DFT results

When intermetallic Au₃Ag₃Sn₂ (Pmm2) (uniaxial strain ε = -0.8% along [010]) is calculated with PET-OMAD-S (machine-learned potential), the energy relative to the unstrained cell is 0.237 meV/atom and the uniaxial stress, positive in tension is -0.526 GPa.